Simulation summary

clean InP(110) surface, etch step *In + *PH2 + HF(g) → *In-F + PH3(g) (HF turning PH2 into PH3; once the site has reacted with 2 HF), lateral cell size: 1.47 nm²
functional: r2SCAN+rVV10
remark: its k-points omit Γ, so the gap may be too wide
computed gap of the thin slab with its surface states (before the step): 1.92 eV
computed gap of the thin slab with its surface states (after the step, with any gaseous product gone): 1.88 eV

hydroxylated m-HfO₂(1̄11) with 2.3 terminal and 2.3 bridging OH per nm², reaction O-SiH3* + H2O → O-SiH2(OH)* + H2 (co-reactant's ligand exchange; following O-H* + SiH3(NiPr2) → O-SiH3* + HNiPr2; the grafted Si is bonded to two O of the surface), computational cell spanning 1.31 nm^2
functional: HSE06-D3(BJ)//r2SCAN+rVV10
computed gap of the thin slab with its surface states (before the step): 5.31 eV
highest occupied level of the slab (before the step, relative to vacuum): -7.33 eV
lowest unoccupied level of the slab (before the step, relative to vacuum): -2.02 eV
computed gap of the thin slab with its surface states (after the step, with any gaseous product gone): 5.50 eV
highest occupied level of the slab (after the step, with any gaseous product gone, relative to vacuum): -7.29 eV
lowest unoccupied level of the slab (after the step, with any gaseous product gone, relative to vacuum): -1.79 eV

a-SiO₂ slab with a surface OH concentration of 4.1 per nm², reaction O-H* + O-InCl2* → (O)2InCl* + HCl (later ligand exchange; following O-H* + InCl3 → O-InCl2* + HCl; the grafted In is bonded to one O and one OH of the surface), computational cell spanning 1.45 nm^2
functional: r2SCAN+rVV10
remark: may be largely strain; one patch of a glass that a learned potential made
computed gap of the thin slab with its surface states (after the step, with any gaseous product gone): 4.78 eV

H-terminated Si(100)-(2×1) (one H per dimer atom), etch step (*Si)2(*SiH)Si• + HBr(g) → (*Si)2(*SiH)SiBr + H(g) (the dangling bond taking Br from HBr), lateral cell size: 1.18 nm²
functional: HSE06-D3(BJ)//r2SCAN+rVV10
remark: its k-points omit Γ, so the gap may be too wide
computed gap of the thin slab with its surface states (before the step): 1.47 eV
highest occupied level of the slab (before the step, relative to vacuum): -5.29 eV
lowest unoccupied level of the slab (before the step, relative to vacuum): -3.82 eV
computed gap of the thin slab with its surface states (at the transition state): 1.97 eV
computed gap of the thin slab with its surface states (after the step, with any gaseous product gone): 2.10 eV
highest occupied level of the slab (after the step, with any gaseous product gone, relative to vacuum): -5.71 eV

(0001) β-Si₃N₄ bearing 6.0 Si-H bonds and 6.0 NH groups per nm², etch step (*N)2(*NH)SiH + HCl(g) → (*N)2SiHCl···*NH2 (HCl adding across the Si-N back bond (to *NH)), lateral cell size: 1.50 nm²
functional: HSE06-D3(BJ)//r2SCAN+rVV10
computed gap of the thin slab with its surface states (before the step): 4.91 eV
highest occupied level of the slab (before the step, relative to vacuum): -5.74 eV
lowest unoccupied level of the slab (before the step, relative to vacuum): -0.83 eV

Ge(100)-(2×1), with one F on each dimer atom, etch step (*Ge)2GeF2 + Br2(g) → (*Ge)GeBrF2 + *GeBr (Br2 breaking the Ge-Ge back bond; once the site has reacted with 1 F2), 1.28 nm² cell
functional: r2SCAN+rVV10
remark: its k-points omit Γ, so the gap may be too wide
computed gap of the thin slab with its surface states (before the step): 1.36 eV
computed gap of the thin slab with its surface states (after the step, with any gaseous product gone): 1.38 eV

(2×1) Si₀.₅Ge₀.₅(100) with one hydrogen atom chemisorbed on each atom of the surface dimers, etch step H2O2(g) → H2O (near the surface, with no covalent bond to it) + O (on a further Si and a further Si), with the surface's Si-Si parted (the first reaction of H2O2 near the Si-Ge back bond of (*Ge)2(*GeH)SiH), near the site: one Ge that starts bonded to Si at 2.39, Si at 2.40, Si at 2.44 and Ge at 2.45 Å, 1.22 nm² cell
functional: HSE06-D3(BJ)//r2SCAN+rVV10
remark: its k-points omit Γ, so the gap may be too wide; one random arrangement of the alloy
computed gap of the thin slab with its surface states (before the step): 2.07 eV
highest occupied level of the slab (before the step, relative to vacuum): -5.27 eV
lowest unoccupied level of the slab (before the step, relative to vacuum): -3.20 eV
computed gap of the thin slab with its surface states (at the transition state): 1.42 eV
computed gap of the thin slab with its surface states (with the products adsorbed): 2.13 eV

H-covered 4H-SiC(0001) with one adatom bound to each topmost Si, etch step (*C)3Si• + C2F6(g) → (*C)3SiF + CF3(CF2)(g) (the dangling bond taking F from C2F6), lateral cell size: 0.98 nm²
functional: HSE06-D3(BJ)//r2SCAN+rVV10
remark: on the hexagonally stacked one of this polytype's two terraces
computed gap of the thin slab with its surface states (before the step): 2.21 eV
highest occupied level of the slab (before the step, relative to vacuum): -5.63 eV
lowest unoccupied level of the slab (before the step, relative to vacuum): -3.42 eV
computed gap of the thin slab with its surface states (at the transition state): 1.22 eV
computed gap of the thin slab with its surface states (after the step, with any gaseous product gone): 3.42 eV
highest occupied level of the slab (after the step, with any gaseous product gone, relative to vacuum): -6.71 eV

AlN(101̄0) slab whose top Al atoms each carry one NH₂ and whose top N atoms each carry one H, reaction NH2* + H2O2 → OOH* + NH3 (surface group's replacement), computational cell spanning 0.93 nm^2
functional: r2SCAN+rVV10
computed gap of the thin slab with its surface states (before the step): 4.14 eV

bare monoclinic ZrO2(-111), reaction Ti(OiPr)4 → Ti(OiPr)3* + OiPr* (dissociative adsorption), 1.33 nm² cell
functional: HSE06-D3(BJ)//r2SCAN+rVV10
computed gap of the thin slab with its surface states (before the step): 5.25 eV
highest occupied level of the slab (before the step, relative to vacuum): -7.57 eV
lowest unoccupied level of the slab (before the step, relative to vacuum): -2.32 eV
computed gap of the thin slab with its surface states (with the products adsorbed): 4.35 eV

clean MgO(100) surface, etch step PF3(g) → F (on 2 Mg) + PF2 (on 2 Mg and 1 O), with the surface's Mg-O parted (PF3 breaking its P-F bond), lateral cell size: 1.41 nm²
functional: r2SCAN+rVV10
remark: the saddle covers only a later part of the step; the saddle may be that of another motion
computed gap of the thin slab with its surface states (at the transition state): 3.89 eV

hydroxylated α-phase Al₂O₃(0001) at 15.3 bridging OH per nm², reaction O-H* + (O)2Ta(NtBu)(NEt2)* → (O)3Ta(NtBu)* + HNEt2 (later ligand exchange; following O-H* + Ta(NtBu)(NEt2)3 → O-Ta(NtBu)(NEt2)2* + HNEt2 and then O-H* + O-Ta(NtBu)(NEt2)2* → (O)2Ta(NtBu)(NEt2)* + HNEt2; the grafted Ta is bonded to two O and one OH of the surface), computational cell spanning 1.37 nm^2
functional: HSE06-D3(BJ)//r2SCAN+rVV10
computed gap of the thin slab with its surface states (before the step): 4.52 eV
highest occupied level of the slab (before the step, relative to vacuum): -5.34 eV
lowest unoccupied level of the slab (before the step, relative to vacuum): -0.81 eV
computed gap of the thin slab with its surface states (at the transition state): 4.81 eV
computed gap of the thin slab with its surface states (after the step, with any gaseous product gone): 4.58 eV
highest occupied level of the slab (after the step, with any gaseous product gone, relative to vacuum): -5.67 eV